Crystal & Symmetry & Case & Theory & Remark & Result \\
\hline
Al3 Ni1 Pt2 & R3m, rhombohedral & - & PET-OMat-S (machine-learned potential) & - & elastic constant C44 26.41 GPa; Poisson's ratio (Hill average) 0.425 \\
As5 Ga6 Sb1 & P31m, trigonal & - & PET-MAD-S 1.6 (machine-learned potential) & - & formation energy -0.39 eV/atom \\
Ga1 H6 Na3 & Fm$\bar{3}$m, cubic & - & PET-OMAD-S (machine-learned potential) & - & formation energy -0.05 eV/atom \\
Au1 Fe2 Zr3(101) & P4/mmm, tetragonal & 11.8 Å film & HSE06 & - & work function 3.62 eV \\
Ba1 F4 H2 O2 Te1(100) & Pmn2$_{1}$, orthorhombic & 12.3 Å film & PBEsol+D3(BJ) & doubtful: it includes the strain energy of another functional's geometry & surface energy 0.34 J/m2 \\
Mn5Si3-type Zr$_{5}$Si$_{3}$ & P6$_{3}$/mcm, hexagonal & gallium atom occupying a silicon lattice site, 1 in 12 & HSE06 & - & density of states within about 0.4 eV of the Fermi level 0.369 states/eV per atom \\
Cl2 I1 Na1 & R$\bar{3}$m, rhombohedral & - & r²SCAN & - & lattice constant a 4.338 Å; lattice constant c 23.36 Å \\
Ba2 Pb1(001) & Pnma, orthorhombic & 10.6 Å film & rev-vdW-DF2 & - & theoretical band gap 0.00 eV \\